First-principles data

AgCu3Ni2Sn2 [Pmm2]
functional: r2SCAN
DOS near EF (about ±0.4 eV): 0.440 states/eV per atom

CoIr [R-3m], 2 + 2 superlattice
functional: PBE
DOS near EF (about ±0.4 eV): 1.253 states/eV per atom
spin polarization near the Fermi level: -27.72 %
highest spin magnetic moment among all atomic sites: 1.673 Bohr magnetons
direction-averaged ωp: 6.849 eV
bare in-plane plasma frequency ωp,ab: 7.182 eV
intraband plasma frequency ωp (E ∥ c): 6.130 eV